DFT results

At the GGA-PBEsol level, CoCu3 in Cmmm (+3% biaxial strain in the (001) plane) shows a lattice constant a of 5.193 Å, a b-axis lattice constant of 7.400 Å, a cell length c of 2.404 Å, a volumetric mass density of 8.974 g/cc, a ⟨dNN⟩ of 2.404 Å and a shortest Cu–neighbor distance in the first coordination shell of 2.404 Å.